First-principles data

| compound | space group | system | functional | result |
|---|---|---|---|---|
| Au3AsSe3 | R3c | - | SevenNet-l3i5 (machine-learned potential) | G_H 9.72 GPa; Hill Young's modulus E_H 25.97 GPa; stiffness matrix element C11 39.02 GPa; stiffness matrix element C12 19.67 GPa; stiffness matrix element C13 21.08 GPa; stiffness matrix element C33 35.27 GPa |
| rhombohedral AgAlS2 | No. 160 | - | PET-OMAD-S (machine-learned potential) | G_H 30.56 GPa; Hill Young's modulus E_H 81.88 GPa; total energy with respect to the Ama2 structure -52.74 meV atom⁻¹; Poisson's ratio ν_H in the Hill approximation 0.340; longitudinal wave speed c_L in a polycrystal 5.231 km s⁻¹; polycrystalline shear wave velocity 2.578 km s⁻¹ |
| rhombohedral ordered CuAl0.5In0.5O2 | No. 166 | with the lattice vectors of Cu2InGaO4 | DFT-PBEsol | G_H 46.82 GPa; Hill Young's modulus E_H 125.2 GPa; stiffness matrix element C11 167.9 GPa; stiffness matrix element C12 73.34 GPa; stiffness matrix element C13 92.25 GPa |
| monoclinic K4Co7O16 | No. 4 | - | PET-OMat-S (machine-learned potential) | G_H 23.84 GPa; Hill Young's modulus E_H 62.95 GPa; Poisson's ratio ν_H in the Hill approximation 0.320; longitudinal wave speed c_L in a polycrystal 4.782 km s⁻¹; polycrystalline shear wave velocity 2.460 km s⁻¹; Debye temperature from elastic wave velocities 349.9 K |